Calculated properties

Si vacancy (V_Si) near the SiO2/4H-SiC(1-100) interface, 4H-SiC side of interface 1, depth 1.9 Å, site with 4 C neighbors by HISS (remark: one site in one model; shallow levels aren't counted; the defect moves or rebonds away from this site; its rebonding leaves an atom further out short of a bond; a broken-symmetry spin state) => stable charge state at the VBM of 4H-SiC 2 e, defect charge state with the Fermi level at the conduction band edge of 4H-SiC -3 e